1. hydroxylated monoclinic HfO2(-111), with 2.3 terminal OH and 2.3 bridging OH per nm², band of the C-F stretch of CF bonded to C and two F (mixed with the skeletal bend at C bonded to C and three F; one mode per cell) at the reacting site after the step OH* + CF3COOH → O2CCF3* + H2O, 1.3 nm² cell: rev-vdW-DF2 (remark: not checked against measurements; the product may have lower forms) infrared band strength per cell for out-of-plane polarisation 36 km/mol
2. hydroxylated α-cristobalite SiO₂(101) (single silanols, 4.9 OH/nm²), band of the skeletal bend at C bonded to three C and N (mixed with the skeletal bend at Mo bonded to three N and O; rock of CH3 bonded to C; the 3rd highest in wavenumber of 3 such; 4 modes per cell) at the reacting site after the step O-H* + Mo(NtBu)2(NMe2)2 → O-Mo(NtBu)2(NMe2)* + HNMe2, lateral cell size 1.6 nm²: PBEsol (remark: not checked against measurements; the product may have lower forms; less sure, as it couples to atoms that were held) infrared band strength per cell for out-of-plane polarisation 5.9 km/mol
3. clean Si(001)-(2×1) surface, band of the Ge-H stretch of GeH bonded to three Si (one mode per cell) at the reacting site after the step GeH4(g) → GeH3* + H* (at neighbouring atoms of two dimers in one row (bare Ge and bare Ge)), lateral cell size 2.4 nm²: r²SCAN+rVV10 (remark: not checked against measurements; this method's intensities are noisy on Si and Ge, and weak ones by twofold or more; the product may have lower forms) infrared band strength per cell for out-of-plane polarisation 16 km/mol
4. β-Si₃N₄(0001) with 6.0 NH₂/nm² and 6.0 NH/nm², band of the Hf-N stretch of N bonded to two C and Hf (mixed with the torsion of CH3 bonded to N; one mode per cell) at the reacting site after the step N-H* + HfCp(NMe2)3 → N-Hf(C5H5)(NMe2)2* + HNMe2, lateral cell size 1.5 nm²: r²SCAN+rVV10 (remark: not checked against measurements; the product may have lower forms; less sure, as it couples to atoms that were held) infrared band strength per cell for out-of-plane polarisation 0.0 km/mol
5. Ge(100)-(2×1), with one H on each dimer atom, band of the rock of CH3 bonded to N (mixed with the antisymmetric deformation of CH3 bonded to N; the highest in wavenumber of 3 such; 3 modes per cell) at the reacting site after the step Ge-H* + Hf(NMe2)4 → Ge-Hf(NMe2)3* + HNMe2, 1.3 nm² cell: rev-vdW-DF2 (remark: not checked against measurements; the product may have lower forms) infrared band strength per cell for out-of-plane polarisation 15 km/mol
6. hydroxylated cubic bixbyite In₂O₃(111) at a bridging OH coverage of 3.4 per nm², band of the bend of OH bonded to three In (the higher in wavenumber of 2 such; one mode per cell) at the reacting site after the step O-H* + HfCl4 → O-HfCl3* + HCl, lateral cell size 1.8 nm²: rev-vdW-DF2 (remark: not checked against measurements; noisy force constants; the product may have lower forms) infrared band strength per cell for out-of-plane polarisation 18 km/mol
7. AlN(0001), with OH on three in four of the top Al atoms and H2O on the rest, band of the O-H stretch of hydrogen-bonded OH2 bonded to Al (the 3rd highest in wavenumber of 6 such; one mode per cell), 1.0 nm² cell: PBEsol (remark: not checked against measurements; the slab has an unscreened polarization field; rough, from few k-points) IR intensity per cell summed over both in-plane directions 1200 km/mol
8. hydroxylated α-Al2O3(0001), with 15.3 bridging OH per nm², band of the Mo-F stretch of F bonded to Mo (mixed with the bend of OH bonded to two Al; the higher in wavenumber of 2 such; one mode per cell) at the reacting site after the step O-H* + MoF6 → O-MoF5* + HF, 1.4 nm² cell: r²SCAN+rVV10 (remark: not checked against measurements; the product may have lower forms) infrared band strength per cell for out-of-plane polarisation 49 km/mol
9. sphalerite-type ZnS(110) with a 2:1 mix of molecular and dissociated (SH + H) H₂S, totaling one molecule per surface Zn, band of the scissor of SH2 bonded to Zn (4 modes per cell), lateral cell size 1.2 nm²: r²SCAN+rVV10 (remark: not checked against measurements) infrared band strength per cell for out-of-plane polarisation 3.8 km/mol
10. clean Si0.75Ge0.25(001)-2×1, band of the symmetric stretch of H bonded to two Si (one mode per cell) at the reacting site after the step Si2H6(g) → Si2H5* + H* (at the two atoms of one dimer (bare Si and bare Si)), lateral cell size 2.4 nm²: PBEsol (remark: not checked against measurements; the product may have lower forms) infrared band strength per cell for out-of-plane polarisation 13 km/mol
11. amorphous Si2N2O with 1.7 NH2, 3.4 OH and 3.4 NH per nm², band of the O-H stretch of OH bonded to Si (the lower in wavenumber of 2 such; one mode per cell), 1.2 nm² cell: rev-vdW-DF2 (remark: not checked against measurements; one small patch, and a learned potential made the glass) infrared band strength per cell for out-of-plane polarisation 14 km/mol